First-principles data

Formula & Symmetry & System & Functional & Remark & ΔE_f [eV] \\
\hline
Ag2Pd3Y3 & P6_3/mcm & neutral Ag_Y, 32-atom host supercell, chemical potentials taken from the elemental phases & SevenNet-l3i5 (machine-learned potential) & - & 1.57 \\
AlPd2Y & P6_3/mmc & neutral Y_Al, 32-atom host supercell, chemical potentials taken from the elemental phases & PBEsol & - & 0.93 \\
Ag4Pd2Ca & I4/mmm & neutral Pd_Ag, 28-atom host supercell, chemical potentials taken from the elemental phases & PBEsol & - & -0.23 \\
InAl2PSb2 & P3m1 & neutral P vacancy, 54-atom cell, from the pure elements & r²SCAN+SOC & doubtful: it includes the strain energy of another functional's geometry & 2.10 \\
Y4Mg5Sr & P4/mmm & neutral V_Mg (site 3 of 3), 40-atom host supercell, chemical potentials taken from the elemental phases & HSE06 & doubtful: it includes the strain energy of another functional's geometry & 1.80 \\
TlRuTeO6 & P312 & neutral Ru_i, 27-atom host supercell, chemical potentials taken from the elemental phases & mBEEF & doubtful: it includes the strain energy of another functional's geometry & 1.41 \\
Mn5B2Ge & Fmmm & neutral Ge vacancy, 32-atom cell, from the pure elements & r2SCAN & doubtful: it includes the strain energy of another functional's geometry & 1.71 \\
Mo5VTi2N4 & Pmm2 & neutral N_i, 24-atom host supercell, chemical potentials taken from the elemental phases & HSE06 & doubtful: it includes the strain energy of another functional's geometry & -2.79 \\
Sn5Mo & I4/mcm & neutral Sn_Mo, 24-atom cell, Mo-rich growth conditions & SevenNet-l3i5 (machine-learned potential) & - & 1.35 \\
Ga4InCu3Y2 & P-4m2 & neutral In_Y, 30-atom host supercell, chemical potentials taken from the elemental phases & HSE06 & doubtful: it includes the strain energy of another functional's geometry & 3.36 \\
BiSn2In9 & P4/mmm & neutral Sn_In (site 2 of 4), 24-atom host supercell, chemical potentials taken from the elemental phases & HSE06 & doubtful: it includes the strain energy of another functional's geometry & 0.14 \\
ordered SnS0.5Se0.5 & R3m & neutral V_Se, 28-atom host supercell, chemical potentials taken from the elemental phases & rVV10 & doubtful: it relaxed to a cell whose proportions differ from the given one's by over 8% & 1.91 \\